First-principles data

According to hybrid DFT (HSE06), trigonal ordered Ga0.5Al0.5N in P3m1, #156 has a theoretical min. direct gap of 4.128 eV.